Computed values

[r2SCAN meta-GGA] an extra Co atom in amorphous Ta3N5, charge +3, mean over cells' lowest sites (remark: a learned potential made the glass): Bader charge of Co = 1.10 e, M_tot = 0.0 μ_B
[DFT (PBEsol)] O diffusion along the Σ13 (431)[-111] symmetric tilt grain boundary in fcc Cu (remark: the same calculation in r2SCAN missed its lab check): energy of substitutional O above the most favourable O configuration there = 0.00 eV, energy of interstitial O above the most favourable O configuration there = 0.14 eV